## tetragonal Ca$_2$SeTe in P4/mmm
r2SCANh results
calculated lowest direct bandgap: 2.716 eV